- ScMg₄NbRh₄ (#65): r²SCAN ρ_calc 6.43 g/cm3, energy relative to the most stable decomposition products 6 meV/atom, E_coh 4.51 eV atom⁻¹, total density of states (TDOS) at E_F 0.29 per eV per atom
- ThCr2Si2-type ScCo₂Si₂: r²SCAN ρ_calc 5.43 g/cm3, energy relative to the most stable decomposition products -58 meV/atom, E_coh 5.28 eV atom⁻¹, total density of states (TDOS) at E_F 0.42 per eV per atom
- MgNiCrO₄ (#91): r2SCAN+U ρ_calc 4.59 g/cm3, energy relative to the most stable decomposition products 56 meV/atom
- Ba₇CuNb₁₆O₄₈ (#6): r2SCANh ρ_calc 5.53 g/cm3, energy relative to the most stable decomposition products 19 meV/atom
- Ti₂Pd₁₀AgAu₅In₂ (#12): r²SCAN ρ_calc 12.84 g/cm3, energy relative to the most stable decomposition products 27 meV/atom, E_coh 4.20 eV atom⁻¹, total density of states (TDOS) at E_F 0.23 per eV per atom
- Ag₂In₂TiTe₄ (#132): r2SCAN+rVV10 ρ_calc 5.92 g/cm3, E_coh 3.28 eV atom⁻¹
- CsBa2La4Al3Ti2Ta2O22 (P4/mmm): r²SCAN ρ_calc 6.56 g/cm3, E_coh 6.74 eV atom⁻¹
- Ta₁₂TlGe₃C₆Se₆ (#189): r²SCAN ρ_calc 10.57 g/cm3, energy relative to the most stable decomposition products -1 meV/atom, E_coh 6.79 eV atom⁻¹, total density of states (TDOS) at E_F 0.26 per eV per atom
- Nb₂Ru₃Ge₂ (#160): r²SCAN ρ_calc 9.49 g/cm3, energy relative to the most stable decomposition products -41 meV/atom, E_coh 6.11 eV atom⁻¹
- Y₂ThGe₂Te (#59): r²SCAN ρ_calc 7.28 g/cm3, E_coh 5.06 eV atom⁻¹, total density of states (TDOS) at E_F 0.559 per eV per atom
- cubic gadolinium pyrogermanate: r²SCAN ρ_calc 7.58 g/cm3, energy relative to the most stable decomposition products 10 meV/atom, E_coh 6.02 eV atom⁻¹ [expt.: Gd2Ge2O7 (phase not stated): density 6.7 g/cm³]
- PtCuAl4 (P4/mmm): r²SCAN ρ_calc 6.17 g/cm3, energy relative to the most stable decomposition products 4 meV/atom, E_coh 4.58 eV atom⁻¹, total density of states (TDOS) at E_F 0.33 per eV per atom